H-type La₂Si₂O₇ was studied in r2SCAN meta-GGA, where its crystallographic density D_x equals 5.09 g/cm^3, its ΔE vs. competing phases equals -45 meV per atom and its cohesive energy equals 6.86 eV per atom. In experiments on La2Si2O7 (monoclinic, P21/c), the density is 4.85 g/cm³.
Within the study of doping limits (r²SCAN, against HSE06's band edges), BaTiN2 (space group P4/nmm) is found to have an E_CBM − E_pin for n-type doping of -1.03 eV and a p-type doping limit above the VBM of 0.39 eV.
Within r2SCAN meta-GGA, Mg₃Pt₄Al (space group P4/mmm) is found to have a net magnetization of 0.00 Bohr magnetons per atom.
Within r2SCAN meta-GGA, Hf₃Ge (space group P4₂/n) (species: H2) is found to have an exothermicity of the H₂ uptake reaction of 1.78 eV per molecule and a relative mass taken up as H₂ in the first step of 0.17 %.
HgZn7Ti8N16 (space group P1) was studied in r²SCANh, where its volume equals 12.2 Å3/atom.
Zr40AlSi24 (space group Pm) (no spin) was studied in r2SCAN meta-GGA, where its volume equals 19.3 Å3/atom.
Within the study of a defect (r²SCAN, against HSE06's band edges), interstitial Co (Coᵢ) in Cd₂Si₂As₃P (space group C2) is found to have a defect formation energy E_f (E_F at midgap, most favorable chemical potentials) of 2.45 eV and a ΔE_f of the interstitial (E_F at mid-gap, μ of the pure element) of 1.64 eV.
knebelite (MnFeSiO₄) was studied in r²SCAN+U, with HSE06's ε∞, where its wavenumber of the highest vibrational mode at the Brillouin zone center with TO–LO splitting equals 1017 cm⁻¹.
Within RPBE, a Th₃Si₂(201) slab (space group P4/mbm) is found to have a DFT-RPBE adsorption energy E_ads of H of -0.76 eV.
Ag₂CdSnS₄ (space group I4̄2m) was studied in r2SCAN meta-GGA, where its E_form equals -0.45 eV per atom. Experiment gives Ag2CdSnS4 (phase not stated) a formation enthalpy of -383.3 kJ/mol (298 K).
Within r²SCAN+rVV10, DyPoBr (space group Pmmn) (remark: with spin-orbit coupling) is found to have a ΔE vs. competing phases of 32 meV per atom.
Y₅Pt₂Bi (space group I4/mcm) was studied in r2SCAN meta-GGA, where its net magnetization equals 0.00 Bohr magnetons per atom.